Formula, Case, Functional, Remark, Minimum Ru–Ru bond length [angstrom], Longest Ru-Ru bond distance [angstrom], Surface–adsorbate Ru–Ru bond distance [angstrom]
clean (0001) surface of ruthenium, "surface Ru atom (bonded to 9 Ru, and to Ru of the adsorbate; level with the adsorbate-free surface's top heavy atom) beside the adsorbed product of the step RuO4 → RuO3* + O*, coverage 0.99 × 10¹⁴ cm⁻²", r²SCAN+rVV10, the product may have lower forms, 2.59, 2.77, 2.64